ZrTi3N4O2 [Amm2]
functional: HSE06
remark: doubtful: it includes the strain energy of another functional's geometry
Zr₂N₂O–Ti₂N₂O mixing energy (I4/mmm endmembers as reference): 24.95 meV per atom

NaRa₂O₆Br [Fm3̄m]
functional: r2SCAN
remark: without LO-TO splitting
ω_max(Γ): 625 cm⁻¹

ZrWFe2 [P4/mmm]
functional: rSCAN
magnetic moment per atom: 0.57 μB per atom

RbScGeBr6 [P312]
functional: vdW-DF-cx
m_h* (harmonic average over directions): 2.515 m₀

RbKO [F4̄3m]
functional: HSE06
calculated band gap E_g: 2.88 eV

Al₅N₃P₂ [R3m]
functional: PBEsol
average volume per atom: 13.8 Å^3/atom

K₃NaZn₂Se₄ [Cm]
functional: LDA
CBM effective mass: 0.21 m₀

TiV₆Ga [Amm2]
functional: PET-OMat-S (machine-learned potential)
bulk modulus K: 151 GPa